Calculated properties

When Fe cluster with 6 atoms on Co(0001) (most stable of the structures adsorbed flat) is calculated with RPBE, the minimum Fe-Fe interatomic distance in the cluster is 2.49 Å, the distance to the nearest surface Co atom is 2.33 Å, the overall charge state of the cluster from Bader charge analysis is 0.79 e, the ms of the cluster (Hirshfeld, net) is 18.9 Bohr magnetons and the E_adh, frozen free-cluster reference (positive = bound) is 12.36 eV. We ran DFT-HSE06 on interstitial rhenium within the layer of free-standing single-layer 2H-MoS2 (remark: the same atoms are lower as another defect; such values missed their lab check) and found that its (+1/0) charge transition level above the VBM is 0.86 eV, its (+1/0) charge transition level below the CBM is 1.36 eV, its ε(+1/0) − E_vac is -5.51 eV, its (0/-1) charge transition level above the VBM is 1.98 eV, its (0/-1) charge transition level below the CBM is 0.25 eV and its ε(0/-1) − E_vac is -4.40 eV. When an extra Y atom in phosphosilicate glass with one P to eight Si (charge +2, mean over cells' lowest sites) is calculated with DFT-r2SCAN (remark: this method missed its lab check; the glass is a bond-switching model; charge or spin leaves the guest in some cells; an electronic state is unsure), the nearest-neighbor distance of Y is 2.09 Å. We ran binary-encounter-Bethe (BEB) theory on G0W0 levels//ωB97X-D3(BJ) on gaseous IrI(CO) (name: carbonyliodoiridium) (remark: not checked against measurements; a ground state's spin is unsure) and found that its total EI cross section (10 eV) is 0.418 Å², its total EI cross section (12 eV) is 1.74 Å², its total EI cross section (15 eV) is 4.16 Å², its total EI cross section (20 eV) is 7.42 Å², its total EI cross section (30 eV) is 11.7 Å² and its total EI cross section (50 eV) is 14.6 Å². When TaSi2 in P6222 (C40 structure, in shear on (11-20) along [0001], other stresses relaxed) is calculated with RPBE (remark: not checked against measurements), the engineering shear strain γm corresponding to the stress maximum is 19.2 %. When Mg on Zr's site in ZrO2 in Pca21 is calculated with DFT-HSE06 (remark: this charge state isn't settled), the r_min(Mg–O), charge state q = +1 is 1.99 Å and the off-center distance of the Mg dopant, charge state +1 is 0.33 Å. When an O atom (bonded to 2 In and 2 Zn; 2.59 Å from the defect) at interstitial H (charge -1; as a hydroxyl; nearest metals Zn at 2.5 Å, Zn at 2.6 Å, Zn at 2.6 Å, Zn at 2.6 Å and In at 2.7 Å) in non-crystalline In–Ga–Zn oxide with [In]:[Ga]:[Zn] = 1:1:2 is calculated with DFT-r2SCAN (remark: not checked against measurements; a learned potential made the glass; it may ionize in a larger cell; metals trap two of the electrons, and in HSE06 such forms are almost never as stable as charge +1; includes a lasting rearrangement of the glass; without the cell's charged background, about 0.2 eV higher per unit of positive charge; with the core hole its sign may differ), the initial-state contribution to the O 1s binding energy shift from the average over O atoms in the defect-free film is -0.15 eV and the defect-induced initial-state shift in the O 1s binding energy of the same atom is 0.03 eV. When a Ga atom (bonded to 5 O; 3.78 Å from the defect) at an O vacancy holding one H (charge -1; as H on metal; the missing O was bonded to 3 Ga; nearest metals Ga at 1.9 Å, Ga at 2.0 Å, Ga at 2.5 Å, Ga at 2.9 Å and Zn at 3.0 Å) in amorphous Ga-Zn oxide (Ga:Zn = 5:1) is calculated with LAK on r²SCAN geometries (remark: such values missed their lab check; a learned potential made the glass; metals trap two of the electrons; includes a lasting rearrangement of the glass; the sign means little, as η is near 1), the ⁷¹Ga C_Q is 15.1 MHz.